{"compound": "Hf2ZrSnSe8", "system": "sheet", "method": "r2SCAN", "remark": "doubtful: the cell and its end members may not have kept one structure", "energy of mixing from Hf3ZrSe8 and ZrSn3Se8 as such sheets [meV/atom]": 24.39}